DFT results

## Ni2PtPd in C2/m, -3% biaxial strain parallel to (001)
SevenNet-0 (machine-learned potential) results
E_strain: 18.38 meV/atom
average in-plane normal stress (+ tensile, − compressive): -7.663 GPa

## Ti2W2AlC3 in P3m1, [0001] axis strained uniaxially by -2%
PET-OMAD-S (machine-learned potential) results
E_strain: 4.048 meV/atom
σ (uniaxial, tension positive): -5.431 GPa

## TaNbMo2Co8 in P3m1, +2% uniaxial strain along [1-100]
MACE-MPA-0 (machine-learned potential) results
E_strain: 3.735 meV/atom
σ (uniaxial, tension positive): 4.777 GPa

## PbSrTi2O6 in P4mm, -1.5% uniaxial strain along [110]
WC results
E_strain: 2.303 meV/atom
σ (uniaxial, tension positive): -4.024 GPa